DFT results

When the gas-phase dissociative electron attachment e⁻ + GaH3(py) → GaH2(py)⁻ + H (py: pyridine) is calculated with r2SCAN-D4//ωB97X-D3(BJ) (remark: not checked against measurements; a ground state's spin is unsure), the thermochemical threshold energy at 0 K is 2.52 eV.